First-principles data

1. hydrolysis of the Si–F bond of Si(OH)<sub>3</sub>-F in water, +2 explicit H2O, pure H2O, associative: LC-ωPBE-D3(BJ)/SMD//B3LYP-D4 (remark: this method missed its lab check; in ωB97M-V/SMD it lies below a neighboring minimum, so is no barrier from that side) free energy at 25 °C of the second activated complex (2 hydrogen transfers) relative to the sum of the individual reactant free energies 60.9 kJ/mol
2. the aqueous cleavage of the Hf-O bond of Hf(OH)3-OHf(OH)3 (a cluster model of HfO2) by H3PO4, 6 further explicit waters, etchant at 1 mol/L, a path on which the metal first binds the new group: ωB97M-V/SMD//B3LYP-D4 (remark: this method missed its lab check; no saddle was found, so a constrained structure stands in for it; includes the metal's uptake of water; the metal may hold too few waters; forms with a further bridge, which can be much lower, were left out) G(TS2) − G(separated reactants) for the Hf–O bond-breaking step at 25 °C -120.6 kJ/mol